Simulation summary

Crystal	Case	Functional	Remark	Shortest Ge–F bond length [Å]	Largest bonded Ge–F distance [Å]	Ge(adsorbate)-O(surface) bond distance [Å]	Height z (z = 0 at the top heavy atom of the adsorbate-free surface) [Å]
α-cristobalite SiO₂(101) surface with 4.9 single silanol groups per nm²	Ge atom (bonded to 4 F, and to O of the surface) of intact adsorbed GeF4, coverage = 0.61/nm2	r2SCAN+rVV10	at best metastable, as a reacted form is lower	1.70	1.73	2.14	1.9